Simulation summary

When a neutral Zr vacancy in HfZrCS (R3m) (28-atom cell) is calculated with PBEsol, the electronic density of states near the Fermi level (within about 0.4 eV) is 0.267 states/eV per atom.
When the (010) surface of CaScCuSe3 (P21/m) (7.7 Å film) is calculated with HISS, the E_vac − E_VBM is 6.0 eV.
We ran rVV10 on an atomically thin sheet of Ga₂Se₃ (C2/m) (1 ML) and found that its direction-averaged hole mass mh (harmonic mean) is 0.378 m0.
When Sn2NiF6 (P-3) is calculated with HSE03, the largest atomic spin magnetic moment is 1.802 Bohr magnetons.
We ran r2SCAN+SOC on a lead dopant on a gallium site (2-fold site) in SrNi₂Ga₉ (P6/mmm) (substituted fraction x = 1/18) and found that its electronic density of states near the Fermi level (within about 0.4 eV) is 0.351 states/eV per atom.
We ran HSE06 on the (001) surface of SrSnF6 (Fm-3m) (8.7 Å film) and found that its calculated electronic band gap is 7.7 eV.
When a neutral Cu vacancy in MgCu6O8 (Fm-3m) (30-atom cell, from the pure elements) is calculated with PET-OMAD-S (machine-learned potential), the ΔEf is 2.5 eV.
We ran r2SCAN on a fluorine dopant on a sulfur site in NbS (P3̄m1) (substituted fraction x = 1/18) (remark: doubtful: a label or description may not fit the structure that was computed) and found that its ⟨d⟩ from the doped site to its 6 NNs is 2.619 angstrom.
When Mo4InGeC2 (P-6m2) is calculated with r2SCAN, the a-axis length is 3.135 angstrom and the lattice parameter c is 13.12 angstrom.
We ran PBEsol on a neutral missing tin atom in Rb₂CdSn (Cmcm) (32-atom supercell) (remark: doubtful: the moment doesn't fit the electron count, so bands are partly filled on this k-mesh) and found that its net spin magnetic moment per cell is 0.717 Bohr magnetons and its largest atomic spin magnetic moment is 0.030 Bohr magnetons.
We ran PBEsol on a neutral zirconium-on-cobalt antisite defect in Zr₂Co₆B (Fm3̄m) (36-atom supercell) and found that its electronic density of states near the Fermi level (within about 0.4 eV) is 0.756 states/eV per atom, its degree of spin polarisation around EF is -12.81 %, its net spin magnetic moment per cell is 4.347 Bohr magnetons and its largest atomic spin magnetic moment is 0.348 Bohr magnetons.
We ran r2SCAN on a SnO₂(001) slab (Pnma) (11.3 Å thin film) and found that its E_vac − E_CBM is 6.4 eV. Experiment gives SnO2 (P42/mnm) an electron affinity of 4.8 eV.
We ran r2SCAN on a LaScPd₂(110) slab (P4/mmm) (7.2 Å thin film) and found that its surface energy is 0.9 J/m^2.
When HfCrP (P6̄2m) is calculated with PBEsol, the lowest Γ-point phonon frequency excluding acoustic modes (imaginary reported as negative) is 113.2 cm^-1.
We ran LDA on an InBiTe(010) slab (Pnma) (4.4 Å thin film) and found that its workfunction is 4.9 eV.
We ran LDA on neutral interstitial sulfur in Na₂Nb₂Se₃S (P3m1) (vs. pure elements, 32 atoms/cell) (remark: doubtful: it includes the strain energy of another functional's geometry) and found that its ΔEf is 1.2 eV.
We ran r2SCAN on a neutral tellurium-on-indium antisite defect (site 1 of 2) in La₂YIn₃Te₆ (C2/m) (vs. pure elements, 36 atoms/cell) and found that its ΔEf is 1.1 eV.
We ran SevenNet-l3i5 (machine-learned potential) on a neutral palladium-on-cobalt antisite defect (next to 11 Co and 1 Pd) in Co₈Pd (I4/mmm) (Pd-rich limit, 27-atom supercell) and found that its ΔEf is 0.5 eV.
When Sb substituting for Si in LiGaSi2O6 (C2/c) (1 in 8) is calculated with r2SCAN+D3(BJ), the energy of substitution is 7.0 eV.
We ran r2SCAN on a neutral In vacancy (site 1 of 2) in In2NAs (Pmc21) (32-atom cell) and found that its electronic density of states near the Fermi level (within about 0.4 eV) is 0.296 states/eV per atom.
We ran WC on LiCu2TaSeS3 (Cm) (remark: doubtful) and found that its direction-averaged hole mass mh (harmonic mean) is 0.823 m0.
When Sr2SeBr2 (R-3m) is calculated with PET-OMat-S+D3(BJ) (machine-learned potential), the elastic stiffness coefficient c44 is 9.22 GPa and the ν_VRH is 0.265.
When a zinc dopant on a gallium site in Fe₄Ir₂GaGe (P4̄m2) (substituted fraction x = 1/4) is calculated with PBEsol+DMFT, the long-time d-shell moment in the paramagnet (maximum over sites) is 2.556 Bohr magnetons and the largest unscreened (instantaneous) d-shell local moment is 2.767 Bohr magnetons.
When Mg₄SiGe₃P₂As₆ (P1) is calculated with HSE06, the calculated electronic band gap is 1.9 eV.